Calculated properties

Formula  Case  Functional  Remark  Result
polar orthorhombic (Pca21) HfO2 with Ca on 6.25% of the cation sites and Nb on 12.5% of the cation sites  cell and ions relaxed to zero stress, single Hf26Nb4Ca2O64 SQS cell  GGA-PBEsol  not checked against measurements  a-axis lattice constant 5.230 Å; b-axis length 5.014 Å; lattice parameter c 5.060 Å
layered hexagonal BeO with buckling suppressed by constraint  variable-cell relaxation to zero stress  LDA  -  a-axis lattice constant 2.683 Å; lattice parameter c 4.790 Å